Calculated properties

Task: estimate the DFT-r2SCAN result for M'-yttrium tantalate [P2/c, no. 13].
Answer: isochoric specific heat at 298 K 0.339 J/(g K)

Q: What does r2SCAN+rVV10 give for SiH2 [P2_1/m, no. 11]?
A: The isochoric specific heat at 298 K is 1.27 J/(g K).